Mo(111) with adsorbed CH$_3$C(CH$_2$)CH$_3$ was studied in rev-vdW-DF2, where its shortest bond from adsorbate C to surface Mo equals 2.24 Å, its shortest bond from adsorbate H to surface Mo equals 2.10 Å, its longest C-C bond length within the adsorbate equals 1.53 Å and its C-H bond length within the adsorbate equals 1.15 Å.